First-principles data

formula	space group	method	average vacancy-set energy [eV]
Zr4NbGe3	I4/mcm	r2SCAN meta-GGA	2.19
NdCuGe	P63/mmc	r2SCAN meta-GGA	1.90
LuTiSi	P4/nmm	r2SCAN meta-GGA	2.55
LuGe2	I41/amd	r2SCAN meta-GGA	1.51